the reaction Mo((CH3)3CN)2Cl2* + Si* → Mo((CH3)3CN)2Cl* + SiCl* on Mo(110) precovered with 11.4 Si per nm², 1.75 nm² cell by rev-vdW-DF2 (remark: this method missed its lab check on clean surfaces' barriers; the surface itself rearranges; the clean surface's cell may differ in width) → transition-state energy relative to that on the clean surface, both referenced to the gas phase 2.78 eV
reaction Ru(CH3)Cp(CO)2* → RuCp(CO)2* + CH3* on Ru(0001) precovered with 10.1 O per nm², 1.59 nm² cell by optB88-vdW//rev-vdW-DF2 (remark: the same calculation in rev-vdW-DF2 missed its lab check on clean surfaces' barriers; it binds differently on the clean surface) → transition-state energy relative to that on the clean surface, both referenced to the gas phase 1.89 eV
reaction chd* → cyclo[CH2CHCHCHCHCH]* + H* on Rh(111) precovered with 11.9 H per nm², 1.01 nm² cell, chd: 1,3-cyclohexadiene by RPBE//rev-vdW-DF2 (remark: the clean surface's value is doubtful) → transition-state energy relative to that on the clean surface, both referenced to the gas phase 0.82 eV